Calculated properties

triclinic Nb2W [P-1] was studied in PBEsol, where its electronic DOS in a window of about ±0.2 eV centered on the Fermi energy equals 0.932 states/eV per atom.